When CdGeK2Se4 [I-42m, #121] is calculated with PET-OMat-S (machine-learned potential), the formation energy is -0.81 eV per atom. We ran HSE06 on AsRhZr [Pnma, #62] and found that its shear modulus (Hill average) is 98.00 GPa, its Young's modulus (Hill average) is 252.2 GPa and its Poisson's ratio (Hill average) is 0.287. When AlGa3Se2Te2 [P1, #1] is calculated with B3LYP, the calculated band gap is 1.73 eV. When a substitutional W impurity at the Ba site in Ba2BiO6Ta [R-3, #148] (1 in 6) is calculated with r²SCAN, the substitution energy is 7.16 eV. When Pb3CdSSe3 [Cm] is calculated with HLE16, the electron effective mass is 0.27 electron masses. We ran GGA-PBEsol on Ti substituting for Ca in Ca2CoC [I-42d] (1 in 12) and found that its substitution energy is 0.45 eV. We ran HSE12s+SOC on the ScZn2Zr(110) surface [Fm-3m, #225] (7.0 Å film) and found that its work function is 4.09 eV. We ran r²SCAN on La2Yb2Se5S [Cm] and found that its elastic Debye temperature is 238.8 K.